r2SCAN+rVV10 predicts that the band of the rock of CH3 bonded to Si (mixed with the antisymmetric Si-C stretch of CH3 bonded to Si; the 2nd highest in wavenumber of 3 such; 2 modes per cell) at the reacting site before the step O-SiMe3* + SiCl4 → O-SiCl3* + SiMe3Cl (earlier: SiMe3(NMe2) binds at O-H and loses NMe2 as HNMe2) on alpha-cristobalite SiO2 (101) surface carrying 4.9 × 10¹⁴ single silanols/cm² (1.6 nm² supercell) (remark: such values missed their lab check in r2SCAN+rVV10) has an ω_harm (lowest mode of the band) of 758 cm-1 and a maximum harmonic wavenumber among the band's modes of 768 cm-1.